When InGa2Te3 (C2/m) is calculated with PET-OMAD-S+D3(BJ) (machine-learned potential), the lowest optical phonon at the zone centre (negative if imaginary) is 31.76 cm⁻¹.
When the Co-Sn compound Co₁₃Sn₃ (Pm3̄m) is calculated with PET-OMat-S (machine-learned potential), the elastic constant C11 is 149.1 GPa, the elastic constant C12 is 163.6 GPa and the elastic constant C44 is 85.76 GPa.
We ran MACE-MPA-0+D3(BJ) (machine-learned potential) on As₂CsMg₄Sb (P4/mmm) and found that its elastic constant C44 is 12.70 GPa, its Poisson's ratio (Hill average) is 0.250, its longitudinal speed of sound in a polycrystal is 3.615 km/s, its transverse speed of sound in a polycrystal is 2.087 km/s and its elastic Debye temperature is 227.9 K.
We ran r2SCAN-L on Au₆In₂SnSb (gold indium tin antimonide) (P6̄m2) and found that its theoretical band gap is 0.00 eV.